| Crystal | Symmetry | Case | Theory | Result |
|---|---|---|---|---|
| orthorhombic Ti4GeSi7 | No. 24 | - | r2SCAN | G-modulus 118 GPa; Young's modulus E 279 GPa |
| La4Ga2O9 | P21/c | - | r2SCAN | mass per unit volume 5.68 g/cc; energy above the convex hull of competing phases -4 meV per atom; cohesive energy (E_coh) 6.35 eV atom⁻¹ |
| monoclinic K2Ti4O9 (potassium tetratitanate) | No. 12 | - | r2SCAN | incompressibility 78 GPa |
| tetragonal dimanganese boride | - | - | r2SCAN | largest site-resolved magnetic moment 2.62 μB; spontaneous magnetization 0.03 T; absolute spin polarisation at the Fermi level 39 %; energy gain of the FM state over the most stable alternative spin configuration -277 meV per magnetic atom |
| cubic Cu15Sn4 | No. 220 | - | r2SCAN | magnetic moment per atom 0.00 μB/atom |
| rhombohedral CdInPS(11-20) surface | No. 160 | - | r2SCAN+rVV10 | γ_surf 0.71 J m⁻² |
| tetragonal NdCoGaH(001) surface | No. 129 | - | r2SCAN | γ_surf 1.18 J m⁻² |
| monoclinic P4O3S6(120) surface | No. 11 | - | r2SCAN+rVV10 | γ_surf 0.15 J m⁻² |
| orthorhombic Sc2HfSe4(110) surface | No. 65 | - | PBEsol | γ_surf 0.73 J m⁻² |
| orthorhombic Sc4GeTe3(201) surface | No. 65 | - | r2SCAN | r2SCAN energy change on adsorption of H2 without dissociation -0.21 eV |
| orthorhombic KCdCl3 (potassium trichlorocadmate) | No. 62 | - | r2SCAN | magnetic moment per atom 0.00 μB/atom |
| trigonal SrCa2O3 | No. 164 | Ni interstitial | r2SCAN, against HSE06's band edges | donor energy level below the bottom of the conduction band 1.11 eV; distance of the deepest charge transition level from the closer band edge 2.33 eV |